Computed values

monoclinic LiNa3Cl2I2 (C2) | r²SCAN | mean interatomic distance between lithium and its 2 nearest neighbouring atoms: 2.363 angstrom | mean interatomic distance between sodium and its 2 nearest neighbouring atoms: 2.689 angstrom